gaseous Hf(CH2SiMe3)Cl3⁻, doublet, anion of: trichloro(trimethylsilylmethyl)hafnium / ωB97X-D3(BJ) / Hirshfeld charge on the Hf atom: 0.40 e / Hirshfeld charge on the trimethylsilylmethyl ligand: -0.41 e / Hirshfeld charge on each Cl atom: -0.33 e / Hirshfeld spin population on the Hf atom: 0.81 / Hirshfeld spin population on the trimethylsilylmethyl ligand: 0.08 / Hirshfeld spin population on each Cl atom: 0.04
niobium trialuminide(110) (I4/mmm), D022 structure, 16.3 Å slab, relaxed in the 1×1 cell, cut between atomic planes 1.35 Å apart, with Al outermost on one side and Nb and Al on the other, on the side cut with Al outermost, for the outermost Al atom / r²SCAN (remark: r2SCAN probably overstates the clean faces' magnetism) / outward displacement from the bulk site: -0.12 Å / lateral displacement from the bulk site: 0.01 Å / Bader charge: -0.14 e / shortest Al-Al distance: 2.614 Å